Computed values

With DFT-r2SCAN, we obtain for V2WSi6 (C222) a lowest optical phonon at the zone centre (negative if imaginary) of 162.4 cm⁻¹.
With PET-OMAD-S (machine-learned potential), we obtain for Cu2SiTe3 (Cmc21) a volume of 25.6 Å³/atom.